First-principles data

According to GGA-PBEsol, Ga3AlPAs3 (Amm2, #38) (remark: without LO-TO splitting) has a top zone-centre optical mode of 375 cm⁻¹.
According to r²SCAN, Cu2CdSiS2Se2 (Fmm2) (at 0.5 GPa) (remark: without LO-TO splitting) has a top zone-centre optical mode of 467 cm⁻¹.
At the GGA-PBEsol level, Li2SrPbP2 (P-3m1, #164) (remark: without LO-TO splitting) shows a top zone-centre optical mode of 379 cm⁻¹.
At the r²SCAN level, Mg2Sc6C (Fm-3m, #225) (remark: without LO-TO splitting) shows a top zone-centre optical mode of 466 cm⁻¹.
At the HSE level, MgHg2Zn2Te5 (I-4m2, #119) (remark: without LO-TO splitting) shows a top zone-centre optical mode of 280 cm⁻¹.
At the GGA-PBEsol level, TiInSeS (R3m, #160) (remark: without LO-TO splitting) shows a top zone-centre optical mode of 358 cm⁻¹.
At the r²SCAN level, B2 RhAl (Pm-3m) (-2% biaxial strain in the (111) plane) (remark: without LO-TO splitting) shows a top zone-centre optical mode of 322 cm⁻¹.
At the MACE-MPA-0 (machine-learned potential) level, Cd4Al3GaAs4O4 (P1, #1) (remark: without LO-TO splitting) shows a top zone-centre optical mode of 615 cm⁻¹.
According to GGA-PBEsol, MgY2S3 (P-3m1) (remark: without LO-TO splitting) has a top zone-centre optical mode of 347 cm⁻¹.
According to SevenNet-0 (machine-learned potential), FeCo2PdN (P4/mmm, #123) (remark: without LO-TO splitting) has a top zone-centre optical mode of 479 cm⁻¹.
At the r²SCAN level, CaCdGe (P4/nmm) (remark: without LO-TO splitting) shows a top zone-centre optical mode of 186 cm⁻¹.
According to PET-OMAD-S (machine-learned potential), KAgSe (P4/nmm) (+1.8% shear strain between [001] and [110]) (remark: without LO-TO splitting) has a top zone-centre optical mode of 147 cm⁻¹.
According to HSE, TaAl3 (Pm-3m) (remark: without LO-TO splitting) has a top zone-centre optical mode of 338 cm⁻¹.
At the GGA-PBEsol level, Pb3SnSe3Te (R3m) (remark: without LO-TO splitting) shows a top zone-centre optical mode of 149 cm⁻¹.
At the HSE level, NbOsBi (F-43m) (on the lattice of NbOsSb) (remark: without LO-TO splitting) shows a top zone-centre optical mode of 208 cm⁻¹.
According to r²SCAN, In3Al3NP5 (P3m1) (remark: without LO-TO splitting) has a top zone-centre optical mode of 524 cm⁻¹.